ruthenium dioxide (P4₂/mnm, No. 136), (001) biaxial strain, ε = +2.4% / PET-MAD-S 1.6 (machine-learned potential) / total energy per atom referenced to zero strain 13.75 meV per atom / direction-averaged in-plane stress σ_ip (positive for tension) 8.386 GPa
Al₃P₂As (P3m1, No. 156), uniaxially strained by -3.6% along [0001] / GGA-PBE / total energy per atom referenced to zero strain 12.33 meV per atom / σ_uniaxial (tensile > 0) -5.009 GPa
rock salt lanthanum arsenide (Fm-3m, No. 225), (001) biaxial strain, ε = -3% / MACE-MPA-0 (machine-learned potential) / total energy per atom referenced to zero strain 29.54 meV per atom / direction-averaged in-plane stress σ_ip (positive for tension) -5.681 GPa
lithium bromide (P6₃/mmc, No. 194), (10-10) biaxial strain, ε = -3% / GGA-PBE / total energy per atom referenced to zero strain 7.089 meV per atom / direction-averaged in-plane stress σ_ip (positive for tension) -1.866 GPa
Ga₆Al₂NP₇ (Pm, No. 6), (100) biaxial strain, ε = +0.8% / GFN1-xTB (tight binding) / total energy per atom referenced to zero strain 1.165 meV per atom / direction-averaged in-plane stress σ_ip (positive for tension) 1.094 GPa
Ag₂CuSn (Pm, No. 6), (001) biaxial strain, ε = +1.2% / r²SCAN (remark: doubtful) / total energy per atom referenced to zero strain 1.306 meV per atom
zirconium nitride (P6₃/mmc, No. 194), (0001) biaxial strain, ε = +1.5% / PET-OMAD-S (machine-learned potential) / total energy per atom referenced to zero strain 8.120 meV per atom / direction-averaged in-plane stress σ_ip (positive for tension) 7.364 GPa
TaNb7N8 (Fmm2), -2% uniaxial strain along [001] / GGA-PBEsol / total energy per atom referenced to zero strain 7.044 meV per atom / σ_uniaxial (tensile > 0) -10.87 GPa
Zn2SnGeN4 (Pc), -1% uniaxial strain along [100] / GGA-PBEsol / total energy per atom referenced to zero strain 1.094 meV per atom / σ_uniaxial (tensile > 0) -2.700 GPa
zirconium tetrachloride (P2/c, No. 13), +1.5% biaxial strain parallel to (010), zero out-of-plane strain / LDA / total energy per atom referenced to zero strain 1.499 meV per atom / direction-averaged in-plane stress σ_ip (positive for tension) 0.602 GPa
W₂MoS₃Se₃ (Cm, No. 8), (001) biaxial strain, ε = +1.6% / PBE+D3(BJ) / total energy per atom referenced to zero strain 3.746 meV per atom / direction-averaged in-plane stress σ_ip (positive for tension) 2.118 GPa
SnSiO4 (C2), +3% biaxial strain in the (100) plane, other dimensions held / SevenNet-l3i5 (machine-learned potential) / total energy per atom referenced to zero strain 5.386 meV per atom / direction-averaged in-plane stress σ_ip (positive for tension) 1.500 GPa
niobium dioxide (I4₁/amd, No. 141), uniaxially strained by -0.5% along [110] / PET-MAD-S 1.6 (machine-learned potential) / total energy per atom referenced to zero strain 0.199 meV per atom / σ_uniaxial (tensile > 0) -1.091 GPa
TaNbV2N4 (Pmm2), +3% biaxial strain in the (001) plane, other dimensions held / GGA-PBEsol / total energy per atom referenced to zero strain 44.24 meV per atom / direction-averaged in-plane stress σ_ip (positive for tension) 23.31 GPa
Ca2Nb2O7 (Fd-3m), -0.5% biaxial strain in the (110) plane / MACE-MPA-0+D3(BJ) (machine-learned potential) / total energy per atom referenced to zero strain 0.603 meV per atom / direction-averaged in-plane stress σ_ip (positive for tension) -1.475 GPa
AsNbO₄ (Pna2₁, No. 33), uniaxially strained by +1.6% along [001] / MACE-MPA-0 (machine-learned potential) / total energy per atom referenced to zero strain 1.379 meV per atom / σ_uniaxial (tensile > 0) 1.890 GPa
antifluorite potassium oxide (Fm-3m, No. 225), under uniaxial strain of +1.6% in the [111] direction, other dimensions fixed / PET-OMAD-S (machine-learned potential) / total energy per atom referenced to zero strain 0.607 meV per atom / σ_uniaxial (tensile > 0) 0.549 GPa
NaNO2 (Imm2), +1.6% uniaxial strain along [001] / BLYP+D3(BJ) / total energy per atom referenced to zero strain 0.754 meV per atom / σ_uniaxial (tensile > 0) 1.173 GPa
PbSnSeTe (P4/mmm, No. 123), uniaxially strained by +1% along [110] / GGA-PBEsol / total energy per atom referenced to zero strain 1.172 meV per atom / σ_uniaxial (tensile > 0) 1.247 GPa
AgAl₃ (C2/m, No. 12), (001) biaxial strain, ε = -0.8% / GGA-PBEsol / total energy per atom referenced to zero strain 0.761 meV per atom / direction-averaged in-plane stress σ_ip (positive for tension) -0.935 GPa
MoSn2 (P6222), -1.6% biaxial strain in the (0001) plane / SevenNet-l3i5 (machine-learned potential) / total energy per atom referenced to zero strain 2.407 meV per atom / direction-averaged in-plane stress σ_ip (positive for tension) -1.327 GPa
hexagonal lanthanum chloride, (0001) biaxial strain, ε = -1.6% / PET-MAD-S 1.6 (machine-learned potential) / total energy per atom referenced to zero strain 1.664 meV per atom / direction-averaged in-plane stress σ_ip (positive for tension) -0.621 GPa
Co₄Cu (Cm, No. 8), under uniaxial strain of -3% in the [100] direction, other dimensions fixed / MEAM (force field) / total energy per atom referenced to zero strain 10.77 meV per atom / σ_uniaxial (tensile > 0) -10.59 GPa
SnSSe (Cc, No. 9), uniaxially strained by +1.6% along [010] / r²SCAN / total energy per atom referenced to zero strain 0.145 meV per atom / σ_uniaxial (tensile > 0) 0.134 GPa